Calculated properties

formula & symmetry & case & theory & result \\
\hline
In3P2Sb & P3m1 & biaxial ε∥ = +1%, (0001) plane & DFT (LDA) & strain-induced change in total energy 2.069 meV/atom; avg. in-plane stress (+ = tension) 1.178 GPa \\
Ti & Fm-3m & +1.6% uniaxial strain along [110] & PET-OMat-S (machine-learned potential) & strain-induced change in total energy 1.196 meV/atom; axial stress under uniaxial loading (tensile positive) 1.374 GPa \\
KNbSe2 & P6_3/mmc & biaxial ε∥ = -3%, (0001) plane & PET-OMAD-S (machine-learned potential) & strain-induced change in total energy 18.41 meV/atom; avg. in-plane stress (+ = tension) -4.486 GPa \\
CoNi3Al4 & P4/mmm & (001)-plane biaxial strain: +1.5%, cell clamped out of plane & PET-OMat-S (machine-learned potential) & strain-induced change in total energy 5.435 meV/atom; avg. in-plane stress (+ = tension) 4.695 GPa \\